TiRuRhZn, (110) film, about 8 Å thick, with Ni for the outermost Rh by PBEsol => work function 4.53 eV
BaUSi2O8 (space group Cmcm, orthorhombic), neutral Si self-interstitial (Si_i), 24-atom cell by HSE06 (remark: doubtful) => computed widest DOS gap near the Fermi level E_F 0.909 eV, net spin magnetic moment per cell 2 μB
CrB-type strontium monogermanide (space group Cmcm, orthorhombic), (001) face, 18.6 Å film by HSE06 => mean density of states in a window of roughly ±0.2 eV centred on E_F 0.156 states/eV per atom
Ti4VO8 (space group C2/m), Co substituting for Ti (site 3 of 3), 1 in 8 by r2SCAN+rVV10 => mean density of states in a window of roughly ±0.4 eV centred on E_F 0.356 states/eV per atom, spin polarisation in the vicinity of the Fermi level -9.39 %, net spin magnetic moment per cell 4.213 μB, largest local spin magnetic moment μ_spin 2.175 μB
TiSe2 (space group P63/mmc), sheet, 1 layer by r2SCAN+rVV10 => mean density of states in a window of roughly ±0.2 eV centred on E_F 0.274 states/eV per atom
ordered MgS0.2Se0.8 (space group Immm, orthorhombic), (010) face, 5.4 Å film by HSE06 => ionization energy 6.00 eV
ScBiSb2S6 (space group Cm, monoclinic) by rev-vdW-DF2 => mean bond length at the Bi site for 5-fold coordination 2.787 Å, mean bond length at the Sc site for 5-fold coordination 2.661 Å
Nb2Al3 (space group C2/m), (100) surface, 10.4 Å film by r2SCAN => surface energy 1.87 J/m²
IrPd3As8 (space group R-3, rhombohedral) by r2SCAN+SOC (remark: doubtful: it includes the strain energy of another functional's geometry) => ΔH_f -0.39 eV per atom
Ba2As (space group Pnma, orthorhombic), Sn substituting for As (Sn_As), 1 in 8 by r2SCAN => mean density of states in a window of roughly ±0.4 eV centred on E_F 0.700 states/eV per atom
CsRbAg6Te3S (space group Cm, monoclinic) by HISS+SOC => mean atomic volume 37.3 Å³/atom
tribarium silicate (Ba3SiO5) (space group I4/mcm, tetragonal), Ni substituting for Si (Ni_Si), 1 in 4 by DSH (remark: doubtful: the run may have ended in a false, metastable or unconverged electronic or spin state) => computed widest DOS gap near the Fermi level E_F 4.356 eV, computed occupied-unoccupied gap 0.000 eV, largest local spin magnetic moment μ_spin 2.328 μB
Ga4PAs3 (space group Cm), Te substituting for As (site 6 of 6), 1 in 12 by HSE06 (remark: doubtful) => substitution energy 1.41 eV
anti-ThCr2Si2-type La2BiO2, Ag substituting for Bi (Ag_Bi), 1 in 5 by HSE06 => substitution energy 1.27 eV
Ca2Fe2Ge2N (space group C2/m, monoclinic) by PBEsol => bulk modulus 89 GPa
HfZr4C5 (space group I4/mmm), (110) surface, 4.7 Å film by HISS (remark: doubtful: it includes the strain energy of another functional's geometry) => surface energy 1.83 J/m²
TiAl7 (space group C2/m, monoclinic), Ta substituting for Ti (Ta_Ti), 1 in 9 by HSE06 (remark: doubtful: it includes the strain energy of another functional's geometry) => substitution energy 0.09 eV
UWB4 (space group Cmmm), neutral W vacancy, 24-atom cell by vdW-DF-cx+SOC => mean density of states in a window of roughly ±0.4 eV centred on E_F 0.865 states/eV per atom, largest local spin magnetic moment μ_spin 0.345 μB, magnitude of the largest atomic orbital magnetic moment 0.401 μB
dicesium plutonyl tetrachloride (Cs2PuO2Cl4) (space group C2/m, monoclinic), (001) face, 17.7 Å film by HSEsol => computed band gap 2.86 eV
Cd3Hg2S3Se2 (space group C2, monoclinic), (100) face, 14.1 Å film by HSEsol => computed band gap 1.58 eV
YAuO (space group P4/nmm), (100) surface, 3.8 Å film by r2SCAN => mean nearest-neighbour (NN) spacing 2.470 Å, slab thickness between the outermost nuclei 3.046 Å, minimum atomic pair distance r_min 2.181 Å
Co4ZnGa3 (space group R-3m, rhombohedral), (10-10) face, 4.6 Å film by PBEsol => mean density of states in a window of roughly ±0.2 eV centred on E_F 0.836 states/eV per atom, spin polarisation in the vicinity of the Fermi level -40.75 %, largest local spin magnetic moment μ_spin 1.452 μB
InGaSSe (space group Pmn21), (110) surface, 11.8 Å film by HSEsol (remark: doubtful: the cells may differ in a second way, such as a distortion that only some of them made, so their differences needn't come from the stated change) => ionization energy 5.89 eV
Rh2PtCuAl8 (space group C222), Pd substituting for Cu, 1 in 4 by BEEF-vdW => mean density of states in a window of roughly ±0.4 eV centred on E_F 0.404 states/eV per atom